According to r²SCAN, rhombohedral TlFe(CO₃)₂ (R3̄) has a density of 4.89 g/cc, a decomposition energy (negative if stable) of -26 meV/atom and a crystal binding energy relative to isolated atoms of 5.33 eV/atom. According to r²SCAN+rVV10, chalcopyrite BeSiP₂ has a density of 2.48 g/cc, a decomposition energy (negative if stable) of -153 meV/atom and a crystal binding energy relative to isolated atoms of 4.40 eV/atom.